{"compound": "Pd4AuIn", "space_group": "C2/m", "method": "DFT-PBEsol", "ΘD (elastic) [K]": 267.0}